Calculated properties

trigonal AlScYN3 [P3m1], uniaxial strain ε = +1% along [0001]; LAK; average volume per atom: 11.7 Å³ per atom
trigonal NaGeAs [P3m1]; PBEsol+D3; average volume per atom: 22.8 Å³ per atom
monoclinic HfKO3 [C2/m]; MACE-MPA-0 (machine-learned potential); average volume per atom: 14.7 Å³ per atom
monoclinic Al2Cu2SeSTe2 [C2]; DFT-r2SCAN; average volume per atom: 23.5 Å³ per atom